Formula; Symmetry; System; measured; Functional; Theoretical energy gap [eV]
In₄Co; I4/mmm; -; -; HSE06 hybrid DFT; 0.0
MoSi2-type Au₂Al; -; biaxial ε_∥ = +0.5%, (001) plane; unstrained Au2Al (phase not stated): band gap = 0 eV (metallic, no gap); PBEsol+SOC; 0.0
Zr₂SnS₅Se; P3m1; -; -; r2SCAN meta-GGA; 0.8
ScCuIn; F-43m; on the lattice of ScZnIn; -; HSE06 hybrid DFT; 0.0
vacancy-ordered double perovskite Cs₂SnBr₆; Fm3̄m; -; -; DFT (PBEsol); 1.3
LaPt₂Zn₃; P6/mmm; -; -; HSE06 hybrid DFT; 0.0
TaGeSi; Cmmm; -; TaGeSi (phase not stated): band gap = 0 eV (metallic, no gap); MS0; 0.0
Mg₂ZnBN₃; P6₃/mmc; -; -; r2SCAN meta-GGA; 1.3
Sc3Ru2Cu; Cmmm; -; -; WC; 0.0
Sc2TiGeN; P4/mmm; -; -; DFT (PBEsol); 0.0
TiMo₂S₄Se₂; P3̄m1; -; -; rVV10; 0.0
Sc₂Pd₃In₂; R3̄m; -; -; DFT-LDA; 0.0